We ran hybrid DFT (HSE06) on tetragonal P42/nmc HfO₂ with K substituting 6.25% of the cation sites and charge-compensating vacancies on 4.69% of the O sites (fully relaxed Hf₃₀K₂O₆₁ supercell, one special quasi-random structure) (remark: not checked against measurements; the tetragonal cell is distorted, and is tetragonal only on average) and found that its theoretical E_gap (counting any defect levels) is 6.04 eV.

When monoclinic HfO₂ (P21/c) alloyed with Al and Mo at 6.25% and 3.12% of the metal sites, respectively (fully relaxed Hf₂₉Al₂MoO₆₄ supercell, one special quasi-random structure) is calculated with HSE06 on r2SCAN+rVV10 geometries (remark: not checked against measurements), the theoretical E_gap (counting any defect levels) is 3.03 eV.

We ran r2SCAN+rVV10 on an anatase-phase TiO₂/GeO₂ superlattice with (100) interfaces (2 and 2 cation planes in turn, stress-free, space group Pmna) (remark: not checked against measurements) and found that its theoretical E_gap is 3.21 eV.

We ran HSE06 on r2SCAN+rVV10 geometries on Mg-Mo co-doped wurtzite GaN with 25% Mg and 8.33% Mo on the cation sites (fully relaxed Ga₃₂Mg₁₂Mo₄N₄₈ supercell, one special quasi-random structure) (remark: this method missed its lab check) and found that its theoretical E_gap (counting any defect levels) is 1.10 eV.